Computed values

We ran r²SCAN on Rb2MgZnF6 (Fm-3m) and found that its average volume per atom is 14 Å^3/atom.

We ran r²SCAN on Sc₅PdPt₂ intermetallic (#55) and found that its average volume per atom is 20 Å^3/atom.

We ran r²SCAN on HfMnAu₆ intermetallic (#12) and found that its average volume per atom is 18 Å^3/atom.

When CaHfZn₁₇ intermetallic (#160) is calculated with r²SCAN, the average volume per atom is 15 Å^3/atom.